DFT results

| Compound | Symmetry | Functional | Remark | ΔH_mix relative to Be3La2P4 (P-6m2) and Be3La2As4 (P-6m2) [meV atom⁻¹] |
|---|---|---|---|---|
| Be3La2As2P2 | Amm2, no. 38 | PBE | doubtful: the cell and its end members may not have kept one structure | 0.308 |